Simulation summary

crystal  space group  system  functional  remark  result
Ag24TeS7F8  R3  (10-11) slab  r2SCAN  perhaps lowered by a distortion  E_surf 0.33 J m⁻²
intermetallic Cu3Ag  P4/nmm  -  r2SCAN  -  volumetric mass density 9.59 g/cc; energy relative to the most stable decomposition products 55 meV/atom; cohesive energy (E_coh) 3.58 eV/atom; total DOS at the Fermi energy 0.29 per eV per atom
Th2NiSi3 (thorium nickel silicide)  Fmmm  -  r2SCAN  -  shear modulus of elasticity 85 GPa; modulus of elasticity 209 GPa
cubic Sc3In  -  (111) slab, slab: large  r2SCAN  -  r2SCAN-calculated sulfur adsorption energy ΔE_S -3.63 eV
intermetallic Fe2Co5  C2/m  (112) slab  r2SCAN  -  r2SCAN-calculated oxygen adsorption energy ΔE_O -0.55 eV
intermetallic VMo5  Cmmm  -  LDA  -  mean formation energy of a set of vacancies 3.39 eV
Ba2CuO3 (barium copper oxide)  Immm  -  r2SCAN  -  Wulff shape elongation 1.02; equilibrium crystal shape (ECS) flatness 1.184; relative area of the most exposed facet family in the Wulff construction 52 %; mean surface energy of the equilibrium morphology 0.53 J m⁻²; formation energy at a particle size of 5 nm -2.106 eV/atom; sphericity of the equilibrium crystal shape 0.83
BiInS2 (bismuth indium sulfide)  P2_1/m  -  r2SCAN  -  volumetric mass density 5.96 g/cc; energy relative to the most stable decomposition products 19 meV/atom; cohesive energy (E_coh) 3.19 eV/atom
Bi2In2Se5  P3m1  -  r2SCAN  -  r2SCAN-calculated ε_inf 11.34
Ti3Ni4Si4  Immm  (015) surface, no spin  r2SCAN  -  E_surf 2.25 J m⁻²
intermetallic Ru3Ir  P6_3/mmc  (0001) slab  r2SCAN  on (0001), O next to Ru, H to Ir  activation barrier Ea for dissociative adsorption of H2O(g) calculated with the r2SCAN functional 0.22 eV; kinetic barrier to dissociation of surface-bound H2O with the r2SCAN meta-GGA 0.77 eV; H2O dissociation TS energy (r2SCAN) 0.22 eV; r²SCAN co-adsorption energy of adjacent H2O fragments -1.19 eV
Tl2Sn2S5 (thallium tin sulfide)  C2/c  -  r²SCAN+rVV10  -  E_form -0.51 eV/atom